First-principles data

## LaCu2Ge2 (I4/mmm)
r2SCAN results
shear elastic modulus: 57 GPa
E: 143 GPa

## LiAgGa2S4 (I-4)
HSE06 results
magnetization M: 0.00 Bohr magnetons per atom

## Y6Bi17RhO36 (P1)
r2SCAN results
V/N: 17.0 Å³ per atom

## Ti3AlC2 (P6_3/mmc), yttrium dissolved at low concentration
PBEsol results
Y solution energy E_sol: 0.65 eV
solution enthalpy ΔH_sol of Y at the solid solubility limit: 0.93 eV
ΔV per Y atom: 10.2 Å³